Calculated properties

compound, space group, case, functional, remark, result
NiSb, Fm-3m, -, LAK, doubtful: it includes the strain energy of another functional's geometry, energy difference ΔE with respect to the P63/mmc phase 308.1 meV/atom
Li2Co3NbO8, R-3m, uniaxial strain ∥ [1-100]: -2%, PET-MAD-S 1.6+D3(BJ) (machine-learned potential), -, atomic volume 9.4 Å³/atom